Calculated properties

With PBE0-D3(BJ), we obtain for gaseous ZnH(OSiMe3) a Zn-H distance (centre to ligand) of 1.492 Å, a Zn-O distance (centre to ligand) of 1.748 Å, an intrinsic atomic orbital charge on the central Zn of 1.21 e and a Bader charge on the central Zn of 0.96 e.

With ωB97X-D3(BJ), we obtain for gaseous ZnH(NEt2)⁻ (doublet, anion of: (diethylamido)hydridozinc) (remark: the ion is at best metastable) a Zn-H distance (center to ligand) of 1.634 Å, a Zn-N distance of 1.948 Å and a H-Zn-N angle of 119 degrees.